formula  case  functional  result
In(acac)3 adsorbed on α-cristobalite SiO2(101) with 4.9 single silanols per nm²  molecular adsorption, coverage 0.61 nm⁻²  r2SCAN+rVV10  shortest hydrogen bond (O-H···O, from the surface's H to the acceptor) 1.69 Å; largest change in In-O bond length on adsorption 0.039 Å; largest change in C-O bond length on adsorption 0.019 Å
Mo(NMe2)4 adsorbed on hydroxylated α-Al2O3(0001), with 15.3 bridging OH per nm²  molecular adsorption, coverage 0.73 nm⁻²  r2SCAN+rVV10  shortest hydrogen bond (O-H···N, from the surface's H to the acceptor) 2.29 Å; largest change in Mo-N bond length on adsorption 0.022 Å